compound & space group & theory & bulk modulus B_0 [GPa] \\
\hline
B2PBi & R3m & PET-OMAD-S (machine-learned potential) & 116 \\